First-principles data

amorphous SiO2 with 4.1 Si-CH3 per nm², F atom (in ClF, which has no bond to the surface; bonded to Cl) of reacted ClF3 (split into ClF (with no bond to the surface), CH3F (with CH3 from the slab, with no bond to the surface) and F (on Si)), coverage 0.69 per nm² | r2SCAN+rVV10 (remark: one small patch, and a learned potential made the glass; other products may be lower) | d(F–Cl): 1.64 Å | vertical offset Δz from the highest non-H atom of the pre-adsorption surface: 0.8 Å
bare a-InGaZnO4 surface, F atom (in a molecule with no bond to the surface; bonded to Cl; 0.4 Å above the adsorbate-free surface's top heavy atom) of intact adsorbed ClF3, at a coverage of 0.86/nm² | r2SCAN+rVV10 (remark: one small patch, and a learned potential made the glass; partly dissociated, with a bond stretched by over 18%; at best metastable, as a reacted form is lower) | d(F–Cl): 1.68 Å